First-principles data

Task: estimate the r²SCAN result for the Sn–N complex (Sn_Ge–N_Ge) in Ge-I (at the experimental lattice parameters, charge state -1).
Answer: average net Bader charge of 4 germanium atoms at a distance of 4.4 Å from the defect centre -0.02 e, average net Bader charge of 2 germanium atoms at a distance of 4.6 Å from the defect centre 0.00 e and average net Bader charge of 2 germanium atoms at a distance of 4.7 Å from the defect centre -0.01 e